DFT results

Formula & Case & Method & Remark & Adsorption energy for molecular (undissociated) adsorption, negative if favourable [eV] \\
\hline
clean TiN(100) & Mo(CO)6 adsorbed on a full inhibitor layer of HCOOH (bound by HCOOH → CHO2* + ½ H2; 5.6 per nm²), less one molecule per cell,, 1.78 nm² cell & r²SCAN+rVV10 & not checked against measurements; its electronic state is in doubt & -0.93 \\
amorphous HfO$_2$ surface with 6.7 F atoms per nm² & MoO2Cl2 adsorbed on a full inhibitor layer of butanethiol (bound by BuSH + F* → C4H9S* + HF; 4.2 per nm²), 1.19 nm² cell & optB88-vdW//r²SCAN+rVV10 & not checked against measurements; one patch of a glass that a learned potential made; the slab has a lower form & -0.99 \\
bare Ru(0001) & tricarbonyl(trimethylenemethane)ruthenium adsorbed on a full inhibitor layer of 1,2-ethanedithiol (bound by ethanedithiol → C2H5S2* + ½ H2; 3.2 per nm²), 1.57 nm² cell & rev-vdW-DF2//r²SCAN+rVV10 & not checked against measurements & -0.35 \\
clean W(110) surface & tetrakis(dimethylamido)hafnium adsorbed on a full inhibitor layer of butanethiol (bound by BuSH → C4H9S* + ½ H2; 6.1 per nm²), less one molecule per cell,, 1.48 nm² cell & rev-vdW-DF2//r²SCAN+rVV10 & not checked against measurements; the reference layer relaxed to a lower form & -0.57 \\